{"formula": "rhombohedral NaBiTe2", "sg": "R3m", "xc": "HSE06", "calculated smallest direct gap [eV]": 1.877}
{"formula": "chalcopyrite MgSiAs2", "sg": "I-42d", "xc": "PBEsol", "volume [Å³/atom]": 23.4}